crystal; method; remark; point-defect segregation energy from bulk TaN (negative if exothermic) [eV]
diffusion of the F interstitial or interstitialcy along the (11-22) twin boundary in WC-type TaN; r²SCAN; not checked against measurements; -4.64